First-principles data

PBEsol ΔSCF on r²SCAN+rVV10 geometries predicts that an O atom (in C2H3O2; bonded to C; accepting an H bond from O) of reacted acetic acid (split into C2H3O2 (on Hf) and H (on O)) on bare a-HfO2 (adsorbed at a surface density of 0.84 × 10¹⁴ per cm²) (remark: not checked against measurements; one small patch, and a learned potential made the glass; other products may be lower) has an O 1s XPS chemical shift referenced to the O atom bonded to C in the free AcOH molecule of -1.22 eV.
HSE06 ΔSCF on r²SCAN+rVV10 geometries predicts that a surface O atom (bonded to 3 La; 1.0 Å below the adsorbate-free surface's top heavy atom) beside the adsorbed product of the step O-H* + ZnEt2 → O-ZnEt* + C2H6 on hydroxylated (0001) slab of hexagonal La2O3 (OH coverage: 10.0 nm⁻²) (adsorbed at a surface density of 0.83 × 10¹⁴ per cm²) (remark: its lab check passed, but had no case like this; one of several forms of this termination; the surface is metastable, as it has a lower form; the substrate's O line converged slowly; the product may have lower forms; a little less sure, as it converged slowly) has an O 1s core-level shift with respect to the substrate line of -0.17 eV.